First-principles data

When the recoil ejection of F from the surface of F-modified (100) Si (2×1 reconstruction, starting termination of one Cl per dimer atom, 3.4 F-for-Cl substitutions per nm²) (PKA: F with 1 F–Si bond to the surface, depth from topmost atom: 0.42 Å, E_PKA = 6.889 eV, direction: outward normal, cell: 1.18 nm², temperature: 0 K, one trajectory) is calculated with r2SCAN molecular dynamics, the net potential-energy increase ΔEp after 6.74 fs is 1.65 eV, the net potential-energy increase ΔEp after 14.9 fs is 3.36 eV, the net potential-energy increase ΔEp after 25.32 fs is 4.58 eV, the net potential-energy increase ΔEp after 36.3 fs is 5.32 eV, the net potential-energy increase ΔEp after 52.45 fs is 5.79 eV and the net potential-energy increase ΔEp after 71.13 fs is 5.84 eV.

We ran r2SCAN molecular dynamics on one impact of a neutral 4 eV Xe atom on clean (111) surface of platinum (incident axis tilted 45° from the surface normal, two top-layer Pt atoms 0.92 and 1.05 Å off axis, slab T = 0 K, depth from the top host atom (+ below, − above)) (remark: one trajectory, not a mean) and found that its net potential-energy increase ΔEp after 1.3 fs is -0.05 eV, its net potential-energy increase ΔEp after 27.2 fs is -0.09 eV, its net potential-energy increase ΔEp after 53.7 fs is -0.12 eV, its net potential-energy increase ΔEp after 80.2 fs is -0.06 eV, its net potential-energy increase ΔEp after 107.2 fs is 0.26 eV and its net potential-energy increase ΔEp after 136.1 fs is 1.22 eV.

We ran r2SCAN molecular dynamics on one impact of a neutral 15 eV He atom on clean (100) surface of tungsten (normal impact, aim point at in-plane distances of 1.46 and 1.59 Å from two outermost-layer W atoms, sample at 0 K, depths referenced to the topmost host atom, negative outward) (remark: one trajectory, not a mean) and found that its net potential-energy increase ΔEp after 126.9 fs is 3.71 eV and its net potential-energy increase ΔEp after 168.9 fs is 3.76 eV.

We ran r2SCAN molecular dynamics on the recoil ejection of O from the surface of α-cristobalite SiO2(101) with 4.9 Cl per nm² (kick along the outward normal to the O atom, which has 2 O-Si bonds to the surface and lies 1.87 Å below the highest atom, 1.63 nm² cell at 0 K, one trajectory after a recoil of 11.28 eV) and found that its net potential-energy increase ΔEp after 90.35 fs is 9.17 eV, its net potential-energy increase ΔEp after 117.35 fs is 9.16 eV and its net potential-energy increase ΔEp after 141.35 fs is 9.46 eV.

When one impact of a neutral 25 eV Ar atom on clean (-111) surface of monoclinic HfO2 (incidence along the surface normal, impact parameter 0.80 Å with respect to O at 1.2 Å depth and 1.59 Å with respect to Hf at 1.2 Å depth, surface temperature 0 K, depth counted downward from the top host atom) is calculated with r2SCAN molecular dynamics (remark: one trajectory, not a mean), the net potential-energy increase ΔEp after 1.2 fs is -0.03 eV, the net potential-energy increase ΔEp after 7.1 fs is -0.05 eV, the net potential-energy increase ΔEp after 13 fs is 0.11 eV, the net potential-energy increase ΔEp after 19 fs is 1.37 eV, the net potential-energy increase ΔEp after 25.3 fs is 6.84 eV and the net potential-energy increase ΔEp after 33.5 fs is 13.07 eV.